{"formula": "Pt2ZnGe3", "sg": "P-4m2", "xc": "isotropic Eliashberg theory in PBEsol", "Tc (isotropic Migdal–Eliashberg) [K]": 0.5}
{"formula": "NaCl-type LaSe", "xc": "isotropic Eliashberg theory in PBEsol", "Tc (isotropic Migdal–Eliashberg) [K]": 0.0, "expt.": "superconducting temperature = 1.02 K (NaCl type)"}